DFT results

According to harmonic transition-state theory on rev-vdW-DF2, the reaction Mo((CH3)3CN)2Cl2* → Mo(CH3C(CH2)(CH3)N)((CH3)3CN)Cl2* + H* on Mo(110) precovered with 11.4 Si per nm² (1.75 nm² cell) (remark: this method missed its lab check on clean surfaces' barriers; the surface itself rearranges; may be too fast, as any rise to the separated fragments isn't counted) has a log10 of the reactive uptake coefficient per gas-surface collision at T = 300 °C of -1.4.

According to harmonic transition-state theory on rev-vdW-DF2, the HCOOH* → HCOO* + H* step on the (0001) facet of Ru precovered with 1.3 DMBD per nm² (1.59 nm² cell, dmbd: 2,3-dimethylbutadiene) (remark: this method missed its lab check on clean surfaces' barriers; any barrier to entering the layer is left out) has a log10 of the unblocked reaction probability per gas-surface encounter at 300 °C (no blocking by the layer) of 0.0.

At the harmonic transition-state theory on r2SCAN+rVV10//rev-vdW-DF2 level, the reaction Ir(acac)(CO)2* → Ir(CH3C(O)CC(CH3)O)(CO)2* + H* on Ir(211) precovered with 5.5 H per nm² (1.82 nm² cell, acac: acetylacetonate) (remark: the same calculation in rev-vdW-DF2 missed its lab check on clean surfaces' barriers; the barrier may be far too high, as the path may not begin at the reactant's lowest pose; may be too fast, as any rise to the separated fragments isn't counted) shows a log10 of the unblocked reaction probability per gas-surface encounter at 300 °C (no blocking by the layer) of 0.0.

According to harmonic transition-state theory on r2SCAN+rVV10//rev-vdW-DF2, the reaction N2H4* → NH2NH* + H* on Rh(111) precovered with 1.9 (Cp) per nm² (1.57 nm² cell) (remark: the same calculation in rev-vdW-DF2 missed its lab check on clean surfaces' barriers; any barrier to entering the layer is left out; the slab's lower magnetic state isn't used) has a log10 of the unblocked reaction probability per gas-surface encounter at 300 °C (no blocking by the layer) of 0.0.